Simulation summary

At the Boltzmann equation in PET-OMat, on a structure that the potential relaxed and DFT didn't level, orthorhombic TbAgTe2 (space group P21212) (temperature: 300) shows a coherence fraction κ_C/κ_L at 300 K (MLIP, BTE) of 37 %, a τ_4ph⁻¹/τ_tot⁻¹ for heat-carrying phonons at T = 300 K (machine-learned potential, Boltzmann equation) of 11 % and a thermal-conductivity-weighted median phonon mean free path at 300 K from the BTE with a machine-learning interatomic potential of 19.0 nm.

According to Boltzmann equation in PET-MAD, on a structure that the potential relaxed and DFT didn't, LuSF (space group Pnma) (temperature: 300) has a coherence fraction κ_C/κ_L at 300 K (MLIP, BTE) of 6 %, a τ_4ph⁻¹/τ_tot⁻¹ for heat-carrying phonons at T = 300 K (machine-learned potential, Boltzmann equation) of 5 % and a thermal-conductivity-weighted median phonon mean free path at 300 K from the BTE with a machine-learning interatomic potential of 24.5 nm.

According to Boltzmann equation in PET-MAD, on a structure that the potential relaxed and DFT didn't, tetragonal ZnRaAsF (space group P4/nmm) (temperature: 300) has a coherence fraction κ_C/κ_L at 300 K (MLIP, BTE) of 5 %, a τ_4ph⁻¹/τ_tot⁻¹ for heat-carrying phonons at T = 300 K (machine-learned potential, Boltzmann equation) of 14 % and a thermal-conductivity-weighted median phonon mean free path at 300 K from the BTE with a machine-learning interatomic potential of 14.4 nm.

According to Boltzmann equation in PET-MAD, on a structure that the potential relaxed and DFT didn't, rhombohedral La2GeI2 (space group R-3m) (temperature: 300) has a coherence fraction κ_C/κ_L at 300 K (MLIP, BTE) of 1 %, a τ_4ph⁻¹/τ_tot⁻¹ for heat-carrying phonons at T = 300 K (machine-learned potential, Boltzmann equation) of 10 % and a thermal-conductivity-weighted median phonon mean free path at 300 K from the BTE with a machine-learning interatomic potential of 40.6 nm.

At the Boltzmann equation in PET-MAD, on a structure that the potential relaxed and DFT didn't level, monoclinic In2Se3 (indium(III) selenide) (space group C2/m) (temperature: 300) shows a coherence fraction κ_C/κ_L at 300 K (MLIP, BTE) of 14 %, a τ_4ph⁻¹/τ_tot⁻¹ for heat-carrying phonons at T = 300 K (machine-learned potential, Boltzmann equation) of 14 % and a thermal-conductivity-weighted median phonon mean free path at 300 K from the BTE with a machine-learning interatomic potential of 16.9 nm.

At the Boltzmann equation in PET-MAD, on a structure that the potential relaxed and DFT didn't level, spinel SnInCuS4 (space group Imma) (temperature: 300) shows a coherence fraction κ_C/κ_L at 300 K (MLIP, BTE) of 7 %, a τ_4ph⁻¹/τ_tot⁻¹ for heat-carrying phonons at T = 300 K (machine-learned potential, Boltzmann equation) of 9 % and a thermal-conductivity-weighted median phonon mean free path at 300 K from the BTE with a machine-learning interatomic potential of 62.7 nm.

At the Boltzmann equation in PET-MAD, on a structure that the potential relaxed and DFT didn't level, tetragonal BiSrCs (space group P4/nmm) (temperature: 300) shows a coherence fraction κ_C/κ_L at 300 K (MLIP, BTE) of 3 %, a τ_4ph⁻¹/τ_tot⁻¹ for heat-carrying phonons at T = 300 K (machine-learned potential, Boltzmann equation) of 10 % and a thermal-conductivity-weighted median phonon mean free path at 300 K from the BTE with a machine-learning interatomic potential of 10.4 nm.

At the Boltzmann equation in PET-OMat, on a structure that the potential relaxed and DFT didn't level, NiOsSb4 (space group P2/m) (temperature: 300) shows a coherence fraction κ_C/κ_L at 300 K (MLIP, BTE) of 1 %, a τ_4ph⁻¹/τ_tot⁻¹ for heat-carrying phonons at T = 300 K (machine-learned potential, Boltzmann equation) of 5 % and a thermal-conductivity-weighted median phonon mean free path at 300 K from the BTE with a machine-learning interatomic potential of 48.8 nm.

According to Boltzmann equation in PET-MAD, on a structure that the potential relaxed and DFT didn't, rhombohedral Al2SrSb2 (space group R-3m) (temperature: 300, grain: 50) has a coherence fraction κ_C/κ_L at 300 K (MLIP, BTE) of 1 %, a τ_4ph⁻¹/τ_tot⁻¹ for heat-carrying phonons at T = 300 K (machine-learned potential, Boltzmann equation) of 14 %, a thermal-conductivity-weighted median phonon mean free path at 300 K from the BTE with a machine-learning interatomic potential of 36.5 nm and an average lattice thermal conductivity at 300 K for a grain size of 50 nm (BTE, machine-learning potential) of 4.41 W/(m·K).

According to Boltzmann equation in PET-MAD, on a structure that the potential relaxed and DFT didn't, Rb2Se (space group Pnma) (temperature: 300) has a coherence fraction κ_C/κ_L at 300 K (MLIP, BTE) of 29 %, a τ_4ph⁻¹/τ_tot⁻¹ for heat-carrying phonons at T = 300 K (machine-learned potential, Boltzmann equation) of 18 % and a thermal-conductivity-weighted median phonon mean free path at 300 K from the BTE with a machine-learning interatomic potential of 3.8 nm.

According to Boltzmann equation in PET-MAD, on a structure that the potential relaxed and DFT didn't, tetragonal GaCuGe2P4 (space group P-42m) (temperature: 300) has a coherence fraction κ_C/κ_L at 300 K (MLIP, BTE) of 0.0 %, a τ_4ph⁻¹/τ_tot⁻¹ for heat-carrying phonons at T = 300 K (machine-learned potential, Boltzmann equation) of 14 % and a thermal-conductivity-weighted median phonon mean free path at 300 K from the BTE with a machine-learning interatomic potential of 361.4 nm.

At the Boltzmann equation in PET-MAD, on a structure that the potential relaxed and DFT didn't level, monoclinic Sr2BaBr5Cl (space group Pm) (temperature: 300) shows a coherence fraction κ_C/κ_L at 300 K (MLIP, BTE) of 38 %, a τ_4ph⁻¹/τ_tot⁻¹ for heat-carrying phonons at T = 300 K (machine-learned potential, Boltzmann equation) of 14 % and a thermal-conductivity-weighted median phonon mean free path at 300 K from the BTE with a machine-learning interatomic potential of 4.5 nm.

According to Boltzmann equation in PET-MAD, on a structure that the potential relaxed and DFT didn't, orthorhombic AlNaGeO4 (space group Pnma) (temperature: 300) has a coherence fraction κ_C/κ_L at 300 K (MLIP, BTE) of 9 %, a τ_4ph⁻¹/τ_tot⁻¹ for heat-carrying phonons at T = 300 K (machine-learned potential, Boltzmann equation) of 4 % and a thermal-conductivity-weighted median phonon mean free path at 300 K from the BTE with a machine-learning interatomic potential of 16.6 nm.

According to Boltzmann equation in PET-MAD, on a structure that the potential relaxed and DFT didn't, tetragonal YAsO4 (yttrium arsenate) (space group I41/a) (temperature: 300, grain: 20) has a coherence fraction κ_C/κ_L at 300 K (MLIP, BTE) of 2 %, a τ_4ph⁻¹/τ_tot⁻¹ for heat-carrying phonons at T = 300 K (machine-learned potential, Boltzmann equation) of 3 %, a thermal-conductivity-weighted median phonon mean free path at 300 K from the BTE with a machine-learning interatomic potential of 29.5 nm and an average lattice thermal conductivity at 300 K for a grain size of 20 nm (BTE, machine-learning potential) of 4.97 W/(m·K).

According to Boltzmann equation in PET-MAD, on a structure that the potential relaxed and DFT didn't, monoclinic LiP2 (space group P21/c) (temperature: 300) has a coherence fraction κ_C/κ_L at 300 K (MLIP, BTE) of 1 %, a τ_4ph⁻¹/τ_tot⁻¹ for heat-carrying phonons at T = 300 K (machine-learned potential, Boltzmann equation) of 6 % and a thermal-conductivity-weighted median phonon mean free path at 300 K from the BTE with a machine-learning interatomic potential of 61.3 nm.

According to Boltzmann equation in PET-MAD, on a structure that the potential relaxed and DFT didn't, fergusonite lutetium niobate (space group C2/c) (temperature: 300) has a coherence fraction κ_C/κ_L at 300 K (MLIP, BTE) of 8 %, a τ_4ph⁻¹/τ_tot⁻¹ for heat-carrying phonons at T = 300 K (machine-learned potential, Boltzmann equation) of 5 % and a thermal-conductivity-weighted median phonon mean free path at 300 K from the BTE with a machine-learning interatomic potential of 21.5 nm.